Simulation summary

When a kink in the close-packed A ledge with a square microfacet on the (111) surface plane of Rh in Fm-3m (unreconstructed, from the vicinal (659) surface with kinks 9.3 Å apart and terraces 8.8 Å wide, mean over the Rh atoms with 10 neighbours within 3.20 Å) is calculated with DFT (PBEsol), the z − z_bulk (z along the outward normal of the vicinal surface) is 0.04 Å, the average change from bulk in the lengths of bonds to neighboring atoms is 0.0 % and the occupied d-band center relative to the Fermi level is -2.68 eV.
When the (Si_Y–Zr_Y) defect complex in cubic Y2O3 in Ia-3 (charge 0, C1 symmetry, local vibrational mode: the 2nd highest of 3, mainly a stretch of O-Si) is calculated with DFT (r2SCAN) (remark: its lab check passed, but had no case like this), the harm. freq. is 754 cm-1, the harmonic frequency with the defect's ²⁸Si replaced by ³⁰Si is 746 cm-1 and the harmonic vibrational frequency with ¹⁸O substituted for ¹⁶O at an O site 1.70 Å from the defect Si atom is 733 cm-1.
We ran rev-vdW-DF2 on an ordered monolayer of the sulfonic acid C8H18O3S (R-SO3H → RSO3* + H*, R = octyl, H* on a surface anion) on pristine MgO(100) (4.55 molecules per nm², 2 per cell) and found that its n(gauche) for the tail bonds is 0 per cell, its avg. no. of bonds to substrate is 2 per molecule and its mean bonding distance between oxygen in the molecule and magnesium in the surface is 2.05 Å.
When scission of surface-bound CCCHCHCHCO into surface-bound CHCHCHCC and CO on Ir(100) is calculated with rev-vdW-DF2 (remark: not checked against measurements), the reaction energy with each species adsorbed separately is -0.94 eV.
When a C atom (in C2H5Al; bonded to 3 H and C) of the adsorbed product of the step O-H* + O-AlEt2* → (O)2AlEt* + C2H6 (earlier: AlEt3 monomer binds at O-H and loses Et as C2H6) on amorphous InGaZnO4 surface with OH at an areal density of 6.9 nm⁻² (coverage 0.86 per nm²) is calculated with HSE06 ΔSCF on r2SCAN+rVV10 geometries (remark: not checked against measurements; one small patch, and a learned potential made the glass; the surface is metastable, as it has a lower form; the product may have lower forms), the ΔBE(C 1s) vs. C bonded to 3 H and C in AlEt3(g) is -1.34 eV.
We ran rev-vdW-DF2 on the band of the N-H stretch of weakly hydrogen-bonded NH bonded to Hf and Si (one mode per cell) at the reacting site after the step N-H* + Hf(NMe2)4 → N-Hf(NMe2)3* + HNMe2 on β-Si3N4(10-10) with 4.5 NH2 and 4.5 NH per nm² (1.3 nm² cell) (remark: not checked against measurements; the product may have lower forms) and found that its IIR per cell (E ⊥ surface) is 0.7 km/mol.
When interstitial O near the interface of Al2O3 on Si(001) (5.2 Å into the amorphous Al2O3 from interface 2, the lower (001) face of Si against Al2O3, bonded to 2 Al + 1 O at charge 0, bonded to 3 Al at charge -2) is calculated with TASK (remark: one site in one model; one charge is only metastable; its depth differs with its charge; the same calculation in HSE06 missed its lab check), the (0/-2) charge transition level above the Si VBM is -1.71 eV.
When the aqueous cleavage of the Si-N bond of Si(NHSiH3)(NH2)2-NHSiH3 (a cluster model of silicon nitride) by H2PO4⁻ (3 further explicit waters, etchant at 1 mol/L, associative path) is calculated with PBE0-D3(BJ)/SMD//B3LYP-D4 (remark: this method missed its lab check), the ΔG‡ for Si-N bond cleavage via TS3 measured from the separated reactants at 25 °C is 4.7 kJ mol⁻¹ and the G(product complex) − G(separated reactants) at 25 °C is -30.8 kJ mol⁻¹.
When Al-doped rutile TiO2 with 2 Al replacing Ti and 1 O vacancy per 8 formula units (lowest arrangement found, (101) film clamped to the lattice of RuO2, space group P1, the ideal rutile cell's axes) is calculated with DFT (PBEsol) (remark: not checked against measurements; the film keeps a shear from its dopants' order; undoped rutile TiO2 comes out much too soft; includes local shifts around the defects), the P_ionic from formal oxidation states is 12.7 μC cm⁻².
When rutile-type TiO2 with 2 In and 1 W substituted on the Ti sublattice per 16-formula-unit cell (lowest arrangement found, stress-free, space group P1, the ideal rutile cell's axes a ≤ b) is calculated with PBEsol on r2SCAN+rVV10 geometries (remark: not checked against measurements; the rutile cell can't hold a distortion that may lower it), the ⟨Z*aa⟩ of Ti is 5.91 e, the bb component of the Born effective charge tensor averaged over Ti sites is 5.94 e, the average Born effective charge of Ti along the c axis is 7.18 e, the ⟨Z*aa⟩ of In is 3.89 e, the bb component of the Born effective charge tensor averaged over In sites is 3.86 e and the average Born effective charge of In along the c axis is 3.98 e.
When the (Mg_Si–S_C) defect complex in 4H-SiC (in its lowest form at each charge) is calculated with hybrid DFT (HSE06) (remark: not checked against measurements), the lowest principal value of the force dipole tensor at defect charge q = 0 (positive when it dilates the crystal) is 15.4 eV, the middle principal value of the elastic dipole tensor Pij at q = 0 (positive = expands the crystal) is 26.0 eV and the largest eigenvalue of the defect force-dipole tensor at charge 0 (positive when the defect expands the lattice) is 26.0 eV.
When an ordered monolayer of the phosphonic acid C18H39O3P (R-PO(OH)2 → RPO3* + H2, R = octadecyl) on bare Pt(111) (3.75 molecules per nm², 1 per cell) is calculated with rev-vdW-DF2 (remark: not checked against measurements), the energy change per molecule on reaction of the gas with the uncoated surface (negative if energy is released) is -1.26 eV, the area-normalised energy of reaction between the uncoated substrate and the vapour (negative when exothermic) is -4.7 eV/nm² and the φ (uncoated substrate) is 5.99 eV.
When a 6-layer stack of WS2 in AbA BcB CaC AbA CaC BcB stacking (sites lettered from the bottom, anions in capitals) is calculated with HSE06 on r2SCAN+rVV10 geometries (remark: not checked against measurements), the layer 6 character of the valence-band maximum (bottom layer = 1) is 3 %, the CBM energy at the K point referenced to the top-surface vacuum level is -3.848 eV, the layer-projected weight of the conduction band minimum (CBM) on layer 1 from the bottom is 100 %, the layer-projected weight of the conduction band minimum (CBM) on layer 2 from the bottom is 0.00 %, the layer-projected weight of the conduction band minimum (CBM) on layer 3 from the bottom is 0.00 % and the layer-projected weight of the conduction band minimum (CBM) on layer 4 from the bottom is 0.00 %.
When a Br atom (bonded to Ta of the surface; accepting an H bond from O) of reacted HBr (split into Br (on Ta) and H (on O)) on amorphous Ta2O5 with 4.7 OH per nm² (coverage 0.79 per nm²) is calculated with r2SCAN ΔSCF on r2SCAN+rVV10 geometries (remark: not checked against measurements; one small patch, and a learned potential made the glass; the surface is metastable, as it has a lower form; other products may be lower), the Br 3d5/2 binding energy minus that of Br bonded to H in gaseous HBr is -4.22 eV, the initial-state contribution to the bromine 3d5/2 chemical shift from bromine bonded to hydrogen in HBr vapour is -1.87 eV and the final-state contribution to the Br 3d5/2 core-level shift relative to Br bonded to H in gas-phase HBr is -2.35 eV.
When CdS:Br (wurtzite, P6₃mc) with Br replacing 2.78% of the S atoms (5.5×10²⁰ cm⁻³) (periodic array of neutral dopants, at the undoped r2SCAN+rVV10 lattice, no spin-orbit coupling) is calculated with DFT (r2SCAN) (remark: not checked against measurements), the Fermi level position above the CBM (pristine host, same electron density, compensating jellium) is 0.950 eV.
We ran HSE06 ΔSCF on r2SCAN geometries on a Ga atom (neighbours O at 1.83, 1.84 and 1.94 Å; H at 1.54 Å; nearest metal Ga at 2.91 Å; 1.54 Å from the defect) at interstitial H (charge -1; as H on metal; nearest metals Ga at 1.5 Å, Ga at 2.6 Å, Ga at 3.4 Å, Ga at 3.4 Å and Ga at 3.5 Å) in amorphous Ga2O3 (remark: not checked against measurements; a learned potential made the glass; usually not the lowest form at this charge; without the cell's charged background, about 0.2 eV higher per unit of positive charge) and found that its ΔEB(Ga 2p) with respect to the pristine-film Ga average is -0.87 eV.
When gaseous SiH(OEt)3 (name: triethoxysilane) is calculated with G0W0@ωB97X-D3(BJ)//ωB97X-D3(BJ), the vertical ionization energy from occupied level 1 (counted from the HOMO, degenerate levels as one) is 10.7 eV, the vertical ionization energy from occupied level 2 (counted from the HOMO, degenerate levels as one) is 10.8 eV, the vertical ionization energy from occupied level 3 (counted from the HOMO, degenerate levels as one) is 11.1 eV, the vertical ionization energy from occupied level 4 (counted from the HOMO, degenerate levels as one) is 11.4 eV, the vertical ionization energy from occupied level 5 (counted from the HOMO, degenerate levels as one) is 12.0 eV and the vertical ionization energy from occupied level 6 (counted from the HOMO, degenerate levels as one) is 12.9 eV.
When a free-standing (101) slab of tetragonal (P42/nmc) HfO2 with 6 cation layers (indexed on a 3.6 × 3.6 × 5.2 Å cell, with 2 H2O taken up on each face, doped with 2 N for O and 1 O vacancy per 45 Å² cell, dopants in the second cation layer at the face with the lower vacuum level before doping) is calculated with LDA on r2SCAN+rVV10 geometries (remark: not checked against measurements; includes the doped film's leaving its phase), the ΔE_sol (reactant NH3, product H2O) is 2.531 eV per N.
We ran RPBE on r2SCAN geometries on a Ca_Au center in Al2Au in Fm-3m (remark: not checked against measurements) and found that its solution energy of Ca relative to bulk Ca and bulk Au is 3.36 eV.
When an added carbon atom in amorphous Ta50Si20N30 (mean over cells, without zero-point energy) is calculated with RPBE on rescaled r2SCAN geometries (remark: not checked against measurements; a cell of the glass isn't fully settled; a most stable site has a host atom moved to another place, and a lower one may have been missed; a learned potential made the glass), the solution energy per solute atom at the energetically preferred site, with respect to diamond is -0.46 eV.
When the gas-phase reaction Si(OCH3)(OH)3 + H2O → Si(OH)4 + CH3OH is calculated with ωB97X-D3(BJ), the entropy of the singlet transition state relative to the separated reactants at 298 K and 1 bar is -177.2 J/(mol K) and the zero-point vibrational energy contribution to the enthalpy of activation from separated reactants along the singlet path is 7.9 kJ mol⁻¹.
We ran DFT (r2SCAN) on an In atom (bonded to 6 O; 3.50 Å from the defect) at an O vacancy (charge +2; the missing O was bonded to 4 In; nearest metals In at 2.2 Å, In at 2.4 Å, In at 2.7 Å, In at 2.8 Å and In at 3.5 Å) in amorphous mixed oxide of indium, gallium and zinc in the atomic proportions 10:1:1 (remark: such values missed their lab check, which had only other elements; a learned potential made the glass) and found that its ¹¹⁵In NQCC (C_Q) is 185 MHz and its asymmetry parameter η of the electric field gradient tensor is 0.36.
We ran hybrid DFT (HSE06) on the (Au_Si–Fe_i) defect complex in Si-I (charge +1, spin 1, about Cs symmetry, nucleus: Si with 4 Si at 2.34 to 2.40 Å and 1 Fe at 2.57 Å, 2.57 Å from the atom with the most spin) (remark: may be spin-contaminated; the isotropic part lacks core polarization) and found that its isotropic HFCC of ²⁹Si is -12.6 MHz and its anisotropic ²⁹Si hyperfine constant b (A∥ = a + 2b) is 1.32 MHz.
When the reaction Ta((CH3)3CN)(N(CH3)2)2(NH2)* → Ta((CH3)3CN)(N(CH3)2)(NH2)* + N(CH3)2* on N-terminated ε-TaN(10-11) is calculated with RPBE//rev-vdW-DF2 (remark: this method puts whole depositions too far uphill), the reaction energy with each species adsorbed separately is -1.09 eV.